Simulation summary

- *MoO₂Br₂ → *MoO₂Br + *Br on Mo(321) predosed with hydrogen to 10.8 atoms nm⁻², simulation cell of 1.11 nm² in the surface plane: harmonic transition-state theory on r2SCAN+rVV10//rev-vdW-DF2 (remark: the same calculation in rev-vdW-DF2 missed its lab check on clean surfaces' barriers; the layer rearranges into a higher form than its reference, and a lower one may exist; may be too fast, as any rise to the separated fragments isn't counted) log10 of the reactive uptake coefficient at 300 °C, excluding site blocking by the layer 0.0
- the reaction Ru(C2H5)Cp(CO)2* → RuCp(CO)2* + C2H5* on Ru(10-15) precovered with 4.1 C2H5 per nm², 1.69 nm² cell: harmonic transition-state theory on optB88-vdW//rev-vdW-DF2 (remark: the same calculation in rev-vdW-DF2 missed its lab check on clean surfaces' barriers; any barrier to entering the layer is left out; may be too fast, as any rise to the separated fragments isn't counted) log10 of the reactive uptake coefficient at 300 °C, excluding site blocking by the layer 0.0
- the reaction Ir(CH2CHCH2)3* → Ir(CH2CHCH2)2(CH2CCH2)* + H* on Ir(211) precovered with 5.5 H per nm², 1.82 nm² cell: harmonic transition-state theory on r2SCAN+rVV10//rev-vdW-DF2 (remark: the same calculation in rev-vdW-DF2 missed its lab check on clean surfaces' barriers; any barrier to entering the layer is left out; may be too fast, as any rise to the separated fragments isn't counted) log10 of the reactive uptake coefficient at 300 °C, excluding site blocking by the layer 0.0